Calculated properties

bimolecular gas-phase exchange RhH(CO)4 + Zn(C2H5)2 → Rh(C2H5)(CO)4 + ZnH(C2H5); PW6B95-D3(BJ) on a saddle from the learned potential OrbMol-v2 (remark: not checked against measurements; DFT didn't confirm this saddle); electronic energy change from the separated reactants to the transition structure on the singlet potential energy surface: 201.5 kJ mol⁻¹